formula	space group	case	method	remark	result
FeB-type ZrGe	-	Geᵢ migration, path: the easiest	r2SCAN on a learned potential's paths	-	migration barrier 0.48 eV
B20 NiSi (110)	#198	terminated by Si over NiSi	DFT (r2SCAN)	-	surface energy 1.03 J/m²
Y₅In₂Bi₂	#64	Ir at infinite dilution	r2SCAN+rVV10	it replaces In	heat of solution at saturation -0.12 eV; change of volume -11.1 Å³ per solute atom
B-Ta₂O₅	#15	Y at the Ta position (Y(Ta))	hybrid DFT (HSE06)	further charges may be stable	transition level above valence band (0/-1) 1.10 eV; transition level below conduction band (0/-1) 3.61 eV; transition level above valence band (-1/-2) 1.19 eV; transition level below conduction band (-1/-2) 3.51 eV